Simulation summary

According to r2SCAN+rVV10, trigonal NbHg2F6 (P-31m) has a heat of formation of -2.57 eV/atom.
According to r2SCAN meta-GGA, monoclinic NbSrRbO4 (P2_1/m) has a heat of formation of -2.80 eV/atom.
At the r2SCAN meta-GGA level, ScTi2Cu4 (I4/mmm) shows a heat of formation of -0.17 eV/atom.
At the r2SCAN meta-GGA level, tetragonal Al4Au3AgY2 (P-4m2) shows a heat of formation of -0.70 eV/atom.
At the r2SCAN meta-GGA level, hexagonal AlCuPdHf (P-6m2) shows a heat of formation of -0.59 eV/atom.
At the r2SCAN meta-GGA level, Ba4Sr5Ca4 (I4/m) shows a heat of formation of 0.03 eV/atom.
According to r2SCAN meta-GGA, NbSnBi (Fddd) has a heat of formation of -0.06 eV/atom.
At the r2SCAN+rVV10 level, Na2Ce2NpS6 (C2/m) shows a heat of formation of -1.98 eV/atom.